Computed values

## La5Ru3Al2 (I213), Fe replacing Ru, 1 of 12 replaced
GGA-PBEsol results
remark: doubtful
substitution energy: 0.98 eV

## In2Al2As3Sb (P3m1), Te replacing Sb, 1 of 4 replaced
HSE results
remark: doubtful
substitution energy: 0.46 eV